Computed values

SnHfO$_{4}$ (P$\bar{4}$2$_{1}$m), V$_{O}$ (q = 0) center (next to 1 Hf and 2 Sn), 24 atoms per supercell, pure elements as reference | HSE06 (remark: doubtful: it includes the strain energy of another functional's geometry) | defect formation energy: 4.66 eV
Al$_{4}$NiPtRh$_{2}$ (R$\bar{3}$m), Ni$_{Pt}$ (q = 0) center, 32 atoms per supercell, pure elements as reference | PBEsol | defect formation energy: 0.76 eV
Ru$_{3}$NbTi$_{2}$ (P4/mmm) | PBEsol | bulk modulus: 242 GPa
TlFeBr4 (Pnna), (001) surface, 15.2 Å film | r2SCAN (remark: not the ground state) | largest spin moment on one atom: 3.857 μB
RhHfSi (Pnma) | PBEsol | density of states within about 0.4 eV of the Fermi level: 0.609 states/eV per atom
Mn$_{2}$FeCa$_{4}$C$_{5}$ (C2/m) | PBEsol | density: 3.381 g/cm³ | mean distance to the nearest neighbour: 1.901 Å | lattice constant a: 11.29 Å | lattice constant b: 3.636 Å | lattice constant c: 10.02 Å | β of the conventional cell: 112.8 °
LaMgSi$_{2}$ (I4$_{1}$/amd), (110) surface plane, 7.6-Å-thick slab | MACE-MPA-0 (machine-learned potential) | surface energy: 1.01 J/m²
OII-HfO$_{2}$, W$_{Hf}$ center, 1 out of 8 | TASK | theoretical widest gap near the Fermi level: 2.212 eV | theoretical gap between filled and empty levels: 1.792 eV [measured: undoped HfO2 (phase not stated): band gap 6.0 eV]
Zn$_{4}$CdSe$_{4}$Te (R3m) | HISS+SOC | mean electron mass: 0.13 electron masses
SnPbMgS$_{3}$ (P3m1) | AM05 | theoretical gap between filled and empty levels: 0.156 eV
Ni$_{4}$PtMn$_{3}$ (Cmmm) | r2SCAN | density of states within about 0.4 eV of the Fermi level: 0.688 states/eV per atom | spin polarisation near the Fermi level: -27.69 % | largest spin moment on one atom: 3.814 μB
AuNbS3 (P21/m) | r²SCAN+D3(BJ) | lattice constant a: 7.464 Å | lattice constant b: 3.286 Å | lattice constant c: 9.052 Å | density: 6.077 g/cm³ | mean distance to the nearest neighbour: 2.363 Å | β of the conventional cell: 108.2 °
Bi$_{2}$AuY (P4/mmm), In$_{Bi}$ center, 1 out of 16 | r2SCAN (remark: doubtful: the cells may differ in a second way, such as a distortion that only some of them made, so their differences needn't come from the stated change) | substitution energy: -0.36 eV
SnHf$_{2}$Se$_{6}$ (C2/m), Se$_{i}$ (q = 0) center, 27 atoms per supercell, pure elements as reference | LDA (remark: doubtful: it includes the strain energy of another functional's geometry) | defect formation energy: 0.94 eV
Mg$_{2}$BaGe$_{2}$ (I4/mmm), Li$_{Mg}$ center, 1 out of 10 | PBEsol | substitution energy: -0.07 eV
Ca2IrO4 (Cmmm), neutral Ir-on-Ca antisite, 28-atom cell | MS-B86bl | density of states within about 0.4 eV of the Fermi level: 0.360 states/eV per atom
AlZnCoRh (F$\bar{4}$3m), (110) surface plane, 6.2-Å-thick slab | HSE12s (remark: doubtful) | work function: 4.67 eV
CoAlMn$_{2}$C$_{4}$ (C2) | r2SCAN (remark: doubtful) | volume: 10.6 Å³ per atom
Zr2Ni4InGa (P-3m1) | SOGGA | density of states within about 0.2 eV of the Fermi level: 0.660 states/eV per atom
Pd3Se (Cmcm), (100) surface, 3.8 Å film | HSE06 (remark: doubtful: it includes the strain energy of another functional's geometry) | surface energy: 1.24 J/m²
Rb$_{2}$TeSe$_{2}$ (Cmc2$_{1}$) | MS2 (remark: doubtful: it includes the strain energy of another functional's geometry) | energy of formation: -0.92 eV per atom
HfIn$_{2}$Cl$_{2}$Br$_{4}$ (C2/m) | HISS+SOC | theoretical smallest direct gap: 4.004 eV
Al$_{3}$Ta$_{2}$ (Fdd2), (100) surface plane, 9.1-Å-thick slab | BEEF-vdW | work function: 4.41 eV
In$_{7}$CuLa$_{2}$ (P4mm) | r²SCAN+D3(BJ) | density of states within about 0.4 eV of the Fermi level: 0.368 states/eV per atom